Calculated properties

Q: What does harmonic transition-state theory on r2SCAN+rVV10//rev-vdW-DF2 give for elimination of one N(CH3)2 ligand from surface-bound Mo((CH3)3CN)2(N(CH3)2)2, leaving Mo((CH3)3CN)2(N(CH3)2)* and N(CH3)2* on Mo(321) with a 16.2 B/nm² precoverage (surface cell area 1.67 nm²) (remark: the same calculation in rev-vdW-DF2 missed its lab check on clean surfaces' barriers; an adsorbed state may be short-lived; may be too fast, as any rise to the separated fragments isn't counted)?
A: The log10 k_fwd (s⁻¹) at 200 °C is 11.0, the log10 k_fwd (s⁻¹) at 300 °C is 11.4 and the log10 k_fwd (s⁻¹) at 400 °C is 11.7.

Task: estimate the r2SCAN+rVV10 result for the reaction Si-H* + Ge(OEt)4 → Si-Ge(OEt)3* + EtOH (ligand exchange on a hydrogen-ended surface) on 2×1-reconstructed Si(100) surface with each dimer atom capped by a single hydrogen atom (1.18 nm² supercell) (remark: its k-points omit Γ, so the gap may be too wide).
Answer: highest occupied level of the slab relative to the vacuum level before the reaction -5.26 eV, pre-reaction slab LUMO (vs. vacuum) -3.56 eV, E_HOMO − E_vac of the slab after the reaction step with any gaseous product removed -5.10 eV and E_LUMO − E_vac of the slab after reaction, with any gaseous byproduct removed -3.40 eV

Task: estimate the r2SCAN+rVV10 on rev-vdW-DF2 geometries result for an ordered monolayer of the phosphonic acid C12H27O3P (R-PO(OH)2 → RPO3H* + ½ H2, R = dodecyl) on bare θ-TaN(0001), ending in Ta (remark: not checked against measurements; the uncoated surface has a lower, rebuilt form; a small difference, which magnifies errors; at one density or more, a head's P has sunk onto the metal, so it's no plain phosphonate; at one density or more, a packing with broken molecules is lower, so the layer may not last; at one density or more, a proton has passed between the heads, so the equation gives their average form; at one density or more, a packing that reacted further is lower, so the layer may not last).
Answer: ΔE per added molecule (3.36 → 3.84 molecules/nm², ΔE < 0 favorable) -6.9 eV

Q: What does HSE give for Bi_Zn in MgZn3Se4 (#215) (atomically ordered alloy) (remark: spin-orbit coupling matters here, and is left out; a charge may not be stable; a lower state may be missing; the host's gap may be too narrow)?
A: The double donor level (1+/2+) above E_v is 0.01 eV and the double donor level (1+/2+) below E_c is 2.63 eV.

Q: What does r²SCAN give for an O vacancy with 2 N in place of 2 O beside it near the interface of SiO2 on the polar faces of GaN (Ga-face (0001) GaN/a-SiO2 interface 1, 0.7 Å into the SiO2) (remark: one site in one model; one charge is only metastable; involves a charge at which two N have bonded as N2 or its anion; includes a wider rearrangement of the stack; its depth differs with its charge; the same calculation in HSE06 missed its lab check)?
A: The ε(+4/+3) − E_VBM, GaN is -0.36 eV.

Task: estimate the r²SCAN result for zinc blende AlN co-doped with 8.33% Ga and 8.33% La on the cation sites (zero external stress, random alloy modelled by one Al40Ga4La4N48 SQS) (remark: not checked against measurements).
Answer: energy above the wurtzite phase 45.2 meV per formula unit

Q: What does HISS give for N_O near the a-Al2O3/bixbyite In2O3(001) interface (located in bixbyite-type In2O3 at a distance of 2.5 Å from interface 1) (remark: one site in one model; a metastable level in HSE06; includes a wider rearrangement of the stack; an unsure charge correction; the same calculation in HSE06 missed its lab check)?
A: The +4/+3 thermodynamic transition level with respect to the VBM of bixbyite In2O3 is 2.72 eV.

Task: estimate the LDA on r2SCAN+rVV10 geometries result for a free-standing HfO2 slab (parent phase: polar orthorhombic Pca21, orientation: (011), cation layers: 8) (polar along c, each face carrying 3 NH in place of 3 O per 37 Å²) (remark: not checked against measurements; includes the effect of the field from its faces' net charge; the bare film is only metastable; it may have no barrier to the lower form; only metastable).
Answer: ΔE per O → NH substitution vs. the bare slab (NH3 in, H2O out, negative if favorable) 0.893 eV

Task: estimate the HSE result for Al substituting for Zr near the a-ZrO2/a-Al2O3 interface (d = 0.7 Å from interface 1 into a-ZrO2, local coordination 7 × O) (remark: one site in one model; a metastable level; includes a wider rearrangement of the stack; not converged with the cell's size; this method missed its lab check; includes rebonding).
Answer: configuration-coordinate difference ΔQ between the 0 and -1 charge states 16.0 amu^½ Å

Q: What does HSE06 on r2SCAN+rVV10 geometries give for the tetragonal polymorph of Hf0.5Zr0.5O2 (P42/nmc) (in-plane lattice fixed to the polar phase's (101) plane at +1% biaxial strain, most stable orientation of this phase, one Hf16Zr16O64 special quasirandom structure) (remark: the same calculation in r2SCAN+rVV10 missed its lab check)?
A: The total energy relative to the ferroelectric orthorhombic (Pca2_1) film is 51.7 meV per formula unit.

Task: estimate the r2SCAN+rVV10//rev-vdW-DF2 result for the dissociation of adsorbed CHCHCHCHCHC into adsorbed CHCCHCHCHC and H on the Al/Ru-terminated RuAl(110) surface (remark: not checked against measurements; the slab's lower magnetic state isn't used).
Answer: reaction energy for separately adsorbed reactants and products -0.60 eV

Q: What does detailed balance with unit sticking on RPBE//rev-vdW-DF2 give for HCHO adsorbate on Ni2Al3(10-11), Al-terminated (remark: the same calculation in rev-vdW-DF2 missed its lab check on binding energies)?
A: The lg(k_des/s⁻¹) at T = 200 °C is -3.2, the lg(k_des/s⁻¹) at T = 300 °C is 0.3 and the lg(k_des/s⁻¹) at T = 400 °C is 2.8.

Task: estimate the PBEsol + defect scattering theory result for interstitial O next to a vacancy of Al in Al3Ti (I4/mmm) (vacancy on the 2b Al site, in a hole beside the vacant site, D022 structure) (remark: not checked against measurements).
Answer: Δρ_0,avg/c in the dilute limit 19.4 μΩ cm per at.%

Task: estimate the r2SCAN+rVV10//rev-vdW-DF2 result for the reaction Rh(C2H4)2(Cp)* → Rh(C2H4)2* + (Cp)* on Rh(111) precovered with 5.1 H per nm² (1.57 nm² cell) (remark: the same calculation in rev-vdW-DF2 missed its lab check on clean surfaces' barriers; the path may rise further; any barrier to entering the layer is left out; only an estimate, as no saddle converged; the slab's lower magnetic state isn't used).
Answer: TS energy vs. gas-phase reactant -1.01 eV

Task: estimate the r²SCAN result for an In atom (bonded to 5 O at 2.07 to 2.23 Å) in In2O3 (amorphous) (melt-quench model no. 7, without defects) (remark: such values missed their lab check, which had only other elements; a learned potential made the glass).
Answer: ¹¹⁵In quadrupolar coupling constant C_Q 198 MHz and η (EFG) 0.46

Task: estimate the PBEsol on r2SCAN geometries result for dissolved Ag in zirconium monocarbide (ZrC) (#225) (chemical potentials bounded by the elemental phases or spontaneous vacancy formation, competing compounds not considered) (remark: the same calculation in r2SCAN missed its lab check).
Answer: Zr-rich equilibrium activation enthalpy of diffusion via V_C, with its most stable site as the zero of energy 3.11 eV and equilibrium E_a for C-vacancy-assisted diffusion from the ground-state site, C-rich 4.08 eV

Task: estimate the optB88-vdW on rev-vdW-DF2 geometries result for an ordered monolayer of the alcohol C4H10O (R-OH → RO* + ½ H2, R = butyl) on clean Ir(111) (3.93 molecules per square nanometre, with 1 in the computational cell) (remark: not checked against measurements; noisy by about 0.05 eV).
Answer: substrate workfunction (WF) before SAM deposition 5.77 eV

Q: What does G0W0@ωB97X-D3(BJ)//ωB97X-D3(BJ) give for gaseous Mo(NtBu)2Cl2 (name: bis(tert-butylimido)dichloromolybdenum) (remark: not checked against measurements)?
A: The ionization energy of occupied level 19, counted from the highest, degenerate levels grouped is 22.7 eV, the ionization energy of occupied level 20, counted from the highest, degenerate levels grouped is 23.3 eV, the ionization energy of occupied level 21, counted from the highest, degenerate levels grouped is 23.9 eV and the ionization energy of occupied level 22, counted from the highest, degenerate levels grouped is 27.1 eV.

Task: estimate the rev-vdW-DF2 result for an ordered monolayer of the phosphonic acid C18H39O3P (R-PO(OH)2 → RPO3H* + ½ H2, R = octadecyl) on clean Co(0001) (4.76 molecules per square nanometre, with 1 in the computational cell) (remark: not checked against measurements).
Answer: monolayer formation energy per molecule from the uncoated substrate and the vapor (negative values favorable) -3.15 eV, area-normalised energy of reaction between the uncoated substrate and the vapour (negative when exothermic) -15.0 eV/nm² and substrate workfunction (WF) before SAM deposition 5.23 eV

Q: What does r2SCAN (VASP) give for O on C's site at the quadruple Shockley stacking fault (4,4) on (0001) in carborundum (SiC) (#186) (4H, Zhdanov sequence towards the Si face, q = 0)?
A: The relaxation volume far from the fault is 2.8 Å3.

Task: estimate the r²SCAN result for C on P's site at the P core of the Lomer edge dislocation in gallium(III) phosphide (GaP) (#216) (Burgers vector 1/2⟨110⟩, line along ⟨110⟩, glide plane (001), core structure: 5/7 ring, one defect per 15.4 Å of line) (remark: this method missed its lab check in Si; includes the potential of a charged line, which depends on the cell; the crystal between the cell's cores is strongly sheared).
Answer: dislocation binding energy for a Fermi level 0.34 eV above the valence band maximum, positive if attractive 1.30 eV and dislocation binding energy for a Fermi level 1.14 eV above the valence band maximum, positive if attractive 1.30 eV

Q: What does RPBE ΔSCF on r2SCAN+rVV10 geometries give for a C atom (bonded to H and 2 C, and to Ru of the surface; one of 4 alike) of intact adsorbed RuCp2 on clean Ru(0001) (adsorbed at an areal density of 0.99/nm²) (remark: not checked against measurements; partly dissociated, with a bond stretched by over 18%)?
A: The vacuum-referenced C 1s binding-energy shift (work function of the adsorbate-free surface added) vs. C bonded to H, 2 C and Ru in gas-phase bis(cyclopentadienyl)ruthenium is -1.01 eV.

Task: estimate the r²SCAN result for an O atom (bonded to 3 Ga; 2.63 Å from the defect) at an O vacancy holding one H (charge +1; as H on metal; the missing O was bonded to 3 Ga; nearest metals Ga at 1.7 Å, Ga at 1.9 Å, Ga at 2.3 Å, Ga at 3.0 Å and Ga at 3.7 Å) in Ga2O3 (amorphous) (remark: not checked against measurements; a learned potential made the glass; without the cell's charged background, about 0.2 eV higher per unit of positive charge; with the core hole its sign may differ).
Answer: initial-state ΔBE(O 1s) vs. the O mean in the defect-free film 0.41 eV and initial-state contribution to the O 1s binding energy shift, referenced to the same atom with no defect present 0.36 eV

Task: estimate the harmonic transition-state theory on rev-vdW-DF2 result for the reaction SiH3CH3* → CH3* + SiH3* on Si-terminated C54-TiSi2(111) precovered with 10.3 Cl per nm² (surface cell area 1.36 nm²) (remark: this method missed its lab check on clean surfaces' barriers; the surface itself rearranges; the layer rearranges into a lower form than its reference; the layer has a lower arrangement that the search missed; the barrier may be too high, as the path starts above the reactants' lowest state; counts from the reactant's rearranged layer; the top may be too high, as its layer is in a higher form than the reactant's; may include a further rebuilding of the surface).
Answer: log10 k_fwd (s⁻¹) at 200 °C -18.4, log10 k_fwd (s⁻¹) at 300 °C -13.4 and log10 k_fwd (s⁻¹) at 400 °C -9.9